Calculated properties

With r2SCAN+rVV10, we obtain for monoclinic Cr2BrCl2F [Pm] a theoretical density of 3.40 g/cm3, a formation energy ΔEcp relative to the most competing phases of 95 meV/atom and an atomization energy per atom of 3.65 eV atom⁻¹.
With r2SCAN meta-GGA, we obtain for tetragonal radium barium zirconium oxide (Ra2BaZrO5) [P4/mmm] a formation enthalpy of -3.13 eV atom⁻¹.
With r2SCAN meta-GGA, we obtain for rhombohedral rubidium lutetium oxide (RbLuO2) [R-3m] a formation enthalpy of -2.95 eV atom⁻¹.
With our DFT code (PBEsol), we obtain for Al2O3: the α-Al2O3(0001) surface with 1 O and 3 H added, structure 43041a an energy difference ΔE with respect to the starting configuration of -0.39 eV.
With r2SCAN meta-GGA, we obtain for orthorhombic potassium cadmium zirconium fluoride (KCdZrF7) [Cmcm] a formation enthalpy of -3.42 eV atom⁻¹.
With PET-MAD, on structures that it relaxed and DFT didn't, we obtain for the (001) surface of ThRu2As2 [I4/mmm] (remark: on (001), nearest to As and Th) a MLIP activation barrier Ea for N2 dissociation from the gas phase at MLIP-optimized geometries of 0.31 eV, an energy barrier for N2(ads) dissociation from a machine learning force field (MLFF), with structures optimised by the same model of 1.25 eV and a N2 dissociation TS energy from a machine-learning potential on structures it optimized of 0.31 eV.
With r2SCAN meta-GGA, we obtain for hexagonal platinum silver hydride (PtAgH) [P6_3mc] a formation enthalpy of 0.00 eV atom⁻¹.
With VASP (HSE06 single points, Freysoldt), we obtain for F on a fourfold site next to Ge and Sr in ZrO2 at a relative chemical potential Δμ(O) of −3 eV a trap depth of the first electron of 1.14 eV and an optical ionization energy of the first trapped electron of 2.70 eV.
With r2SCAN meta-GGA, we obtain for DyScS3 [Pnma] a shear elastic modulus of 39 GPa and a Young's modulus E of 101 GPa.
Calculations on cubic intermetallic BaRh2 [P4_332] with r2SCAN meta-GGA yield a theoretical density of 7.56 g/cm3, a formation energy ΔEcp relative to the most competing phases of -27 meV/atom, an atomization energy per atom of 4.49 eV atom⁻¹ and a N(EF) of 0.72 per eV per atom.
With DFT (PBE), we obtain for a surface with H-Si-O-Si-PH2 dimer units a strain and steric energy of 0.27 eV per dimer.
Calculations on Si_(1−x)Ge_x (x = 10%) doped with 10^19.55 cm⁻³ B and grown at 650 °C with VASP (PBEsol) (remark: an upper limit) yield a log10 of the compensating charge concentration in cm⁻³ of 12.